Simulation summary

NbPtS2Se2 (Pm, no. 6), at 2 GPa by r²SCAN+D3(BJ) -> maximum first-shell bond length around platinum 2.577 angstrom, relative volume change -4.822 %
ScTiPbN (P-6m2, no. 187) by DFT-LDA -> mean density of states in a window of roughly ±0.4 eV centred on EF 0.569 states/eV per atom
Mg3Cd2ZnTe6 (P-4m2, no. 115) by DFT (PBEsol) -> atomic volume 32.5 Å³/atom
TiCo2Al (Fm-3m), on the lattice of TiPt2Al by TM -> magnetization M 0.25 Bohr magnetons per atom [experiment: unstrained TiCo2Al (L2_1, Fm-3m): saturation moment per atom 0.175 μB]
Ba3Sr3Pb2SbGe3 (C2) by optB86b-vdW -> mean density of states in a window of roughly ±0.4 eV centred on EF 0.553 states/eV per atom
RbRuS2 (C2/c, no. 15), at 3 GPa by DFT (r2SCAN) -> lattice constant a 6.901 angstrom, lattice parameter b 11.00 angstrom, unit cell dimension c 5.435 angstrom, calculated density 4.398 g cm⁻³, average nearest-neighbour interatomic distance 2.495 angstrom, shortest Rb–neighbor distance in the first coordination shell 3.270 angstrom
Mo15Sn2Se19 (R-3c, no. 167), -2% biaxial strain in the (0001) plane by DFT (r2SCAN) -> E_strained − E_unstrained 3.477 meV atom⁻¹, half-trace of the in-plane stress tensor (compression negative) -1.256 GPa
ZrMo5 (Cmmm) by DFT (r2SCAN) -> bulk modulus 230 GPa
Ti3Fe2Pd (P4/mmm, no. 123) by EAM (force field) -> atomic volume 14.9 Å³/atom
CSe2 (P42/mnm, no. 136), at 6 GPa by hybrid DFT (HSE06) -> calculated energy band gap 1.46 eV
C8H7NO2 (P21, no. 4), at 1 GPa by PET-MAD-S 1.6+D3(BJ) (machine-learned potential) -> lowest optical phonon frequency at Γ (imaginary shown as negative) 55.77 cm^-1
Ta2Al3Ti2 (R-3m, no. 166) by HISS (remark: without LO-TO splitting) -> ω_max(Γ) 331 cm^-1
Ga2Al4AsBi5 (P3m1, no. 156), +2% biaxial strain in the (11-20) plane by DFT (PBEsol) -> atomic volume 31.0 Å³/atom
Sr4RhAg3 (R-3m) by DFT-LDA (remark: doubtful: it includes the strain energy of another functional's geometry) -> E_form -0.18 eV/atom
ordered W0.5Mo0.5N (P-6m2, no. 187) by DFT (r2SCAN) -> mean density of states in a window of roughly ±0.2 eV centred on EF 0.516 states/eV per atom, average vF 6.359 10⁵ m/s, Hill shear modulus 166.9 GPa, Young's modulus E in the Hill approximation 436.2 GPa, second-order elastic constant C11 652.3 GPa, second-order elastic constant C12 192.0 GPa
Ti3AuIn2 (P4/mmm, no. 123), -1.5% biaxial strain in the (001) plane by PET-OMat-S (machine-learned potential) -> atomic volume 18.2 Å³/atom
Lu2OS2 (P21/c), at 5 GPa by PET-MAD-S 1.6 (machine-learned potential) -> atomic volume 17.3 Å³/atom
In3AlGaP2As3 (Pm, no. 6), -0.8% uniaxial strain along [001] by DFT (PBEsol) (remark: doubtful: the gap is so narrow that the bands may be inverted) -> harmonic mean of the directional hole effective masses 0.080 m₀
DyFe3B2 (P6/mmm, no. 191) by hybrid DFT (HSE06) -> magnetization M 1.90 Bohr magnetons per atom
GeSc2Te4 (R-3m, no. 166) by DFT (r2SCAN) (remark: doubtful: it includes the strain energy of another functional's geometry) -> E − E(R3m) 624.2 meV atom⁻¹
Mg2ScIn3 (Cmmm, no. 65) by SG4 -> atomic volume 21.7 Å³/atom
CaPdP (P63/mmc, no. 194), +2% biaxial strain in the (10-10) plane, other dimensions held by DFT (r2SCAN) -> average nearest-neighbour interatomic distance 2.628 angstrom, shortest Ca–neighbor distance in the first coordination shell 3.162 angstrom, maximum first-shell bond length around calcium 3.205 angstrom
BaSrIn2Al2Te8 (P422) by DFT (PBEsol) -> atomic volume 34.8 Å³/atom
MgTa2S4 (Imm2, no. 44), at 4 GPa by SevenNet-0 (machine-learned potential) -> atomic volume 17.8 Å³/atom